{"formula": "C20H16Cu2N4O21V8", "sg": "P-1", "xc": "r2SCAN+rVV10", "conduction-band effective mass [m_e]": 39.00}
{"formula": "Ca2GeSe4", "sg": "Pnma", "xc": "r2SCAN+rVV10", "conduction-band effective mass [m_e]": 1.00}
{"formula": "Ti15VO24", "sg": "P1", "xc": "r2SCAN+U", "conduction-band effective mass [m_e]": 18.00}
{"formula": "K2MnCr2S6", "sg": "C2/m", "xc": "DFT (r2SCAN)", "conduction-band effective mass [m_e]": 2.50}
{"formula": "CaSc2Te4", "sg": "P2/m", "xc": "r2SCAN+rVV10", "conduction-band effective mass [m_e]": 0.46}
{"formula": "Sr2V2O7", "sg": "Cmc21", "xc": "DFT (r2SCAN)", "conduction-band effective mass [m_e]": 4.50}
{"formula": "C26H16N6", "sg": "P-1", "xc": "r2SCAN+rVV10", "conduction-band effective mass [m_e]": 5.90}
{"formula": "RbAgRuBr6", "sg": "C2", "xc": "r2SCAN+rVV10", "conduction-band effective mass [m_e]": 21.00}
{"formula": "RbTaBr6", "sg": "F-43m", "xc": "r2SCAN+rVV10", "conduction-band effective mass [m_e]": 1.40}
{"formula": "LiTlThS3", "sg": "Cmcm", "xc": "r2SCAN+rVV10", "conduction-band effective mass [m_e]": 1.30}
{"formula": "ZnIrTeO6", "sg": "P-31c", "xc": "DFT (r2SCAN)", "conduction-band effective mass [m_e]": 4.20}
{"formula": "CsNa2Cd2Cl7", "sg": "I4/mmm", "xc": "r2SCAN+rVV10", "conduction-band effective mass [m_e]": 0.50}
{"formula": "LiTaMo2O6", "sg": "R3", "xc": "r2SCAN+U", "conduction-band effective mass [m_e]": 5.80}
{"formula": "KHTeOF4", "sg": "P21", "xc": "DFT (r2SCAN)", "conduction-band effective mass [m_e]": 1.20}
{"formula": "Ba2MnTeSe2", "sg": "Pnma", "xc": "r2SCAN+rVV10", "conduction-band effective mass [m_e]": 0.64}
{"formula": "CsRbGeO2Se", "sg": "C2/m", "xc": "r2SCAN+rVV10", "conduction-band effective mass [m_e]": 0.41}
{"formula": "NaMn2Mo2O10H3", "sg": "C2/m", "xc": "r2SCAN+U", "conduction-band effective mass [m_e]": 10.00}
{"formula": "RbSrRuO3", "sg": "C2/m", "xc": "DFT (r2SCAN)", "conduction-band effective mass [m_e]": 1.20}
{"formula": "K2BaIrO5", "sg": "Immm", "xc": "DFT (r2SCAN)", "conduction-band effective mass [m_e]": 2.80}
{"formula": "FrLiPbO3", "sg": "P21/m", "xc": "DFT (r2SCAN)", "conduction-band effective mass [m_e]": 0.40}
{"formula": "Nb3SeBr4Cl3", "sg": "P3m1", "xc": "r2SCAN+rVV10", "conduction-band effective mass [m_e]": 3.30}
{"formula": "PbAuF5", "sg": "C2/c", "xc": "r2SCAN+rVV10", "conduction-band effective mass [m_e]": 1.40}
{"formula": "TlVO2(TeO3)", "sg": "Pna21", "xc": "DFT (r2SCAN)", "conduction-band effective mass [m_e]": 9.10}
{"formula": "Fr2RbAmCl6", "sg": "Fm-3m", "xc": "r2SCAN+rVV10", "conduction-band effective mass [m_e]": 22.00}
{"formula": "Rb2IrF6", "sg": "P-3m1", "xc": "DFT (r2SCAN)", "conduction-band effective mass [m_e]": 27.00}
{"formula": "C16H15ClN2O", "sg": "P-1", "xc": "r2SCAN+rVV10", "conduction-band effective mass [m_e]": 3.20}
{"formula": "AlS", "sg": "C2/m", "xc": "r2SCAN+rVV10", "conduction-band effective mass [m_e]": 0.61}
{"formula": "ordered LiHf0.5Zr0.5ON", "sg": "P4/mmm", "xc": "DFT (r2SCAN)", "conduction-band effective mass [m_e]": 0.09}
{"formula": "ZrI4", "sg": "C2/c", "xc": "r2SCAN+rVV10", "conduction-band effective mass [m_e]": 2.40}
{"formula": "C8H12O5", "sg": "P-1", "xc": "r2SCAN+rVV10", "conduction-band effective mass [m_e]": 7.70}
{"formula": "ThPa2O7", "sg": "R-3m", "xc": "DFT (r2SCAN)", "conduction-band effective mass [m_e]": 7.40}
{"formula": "Tl3YCl6", "sg": "C2", "xc": "r2SCAN+rVV10", "conduction-band effective mass [m_e]": 0.84}